First-principles data

[LAK on r²SCAN geometries] amorphous InGaZnO4, O atom (bonded to 1 In, 2 Ga and 1 Zn; 3.45 Å from the defect) at an O vacancy holding two H (charge +2; as one H on metal and a hydroxyl; the missing O was bonded to 2 In, 1 Ga and 1 Zn; nearest metals Ga at 2.0 Å, In at 2.2 Å, Zn at 2.5 Å, In at 2.5 Å and Zn at 3.2 Å) (remark: such values missed their lab check; a learned potential made the glass): ¹⁷O quadrupole coupling constant (C_Q) = -2.81 MHz